Simulation summary

With r2SCAN ΔSCF on r2SCAN+rVV10 geometries, we obtain for a C atom (in C6H13O3V; bonded to 3 H and C; C-C 1.49 Å; one of 2 alike) of the adsorbed product of the step O-VO(OiPr)2* + H → O-VO(OiPr)(OCMe2)* + H2 (earlier: VO(OiPr)3 binds at O-H and loses OiPr as iPrOH) on (101)-oriented α-cristobalite SiO2 with a single-silanol surface concentration of 4.9 × 10¹⁴ cm⁻² (θ = 0.61 nm⁻²) (remark: not checked against measurements; the product may have lower forms; less sure, as electrons probably drifted into a level that the hole pulls down) a core-level C 1s binding-energy shift (relative to C bonded to 3 H and C in gaseous VO(OiPr)3) of 0.57 eV and a final-state (screening) part of the C 1s shift (relative to C bonded to 3 H and C in gaseous VO(OiPr)3) of -0.60 eV.
Calculations on an O atom (bonded to Ru) of intact adsorbed RuO4 on clean monoclinic HfO2(001) surface (θ = 0.95 nm⁻²) with PBEsol ΔSCF on r2SCAN+rVV10 geometries (remark: its lab check passed, but had no case like this; the surface is metastable, as it has a lower form; a bond of the surface opens; less sure, as electrons probably drifted into a level that the hole pulls down) yield an O 1s binding energy (referenced to the vacuum level of the adsorbate-free surface, calibrated to one measured line) of 537.80 eV and an E_B(O 1s) − E_B(substrate O 1s) of 1.62 eV.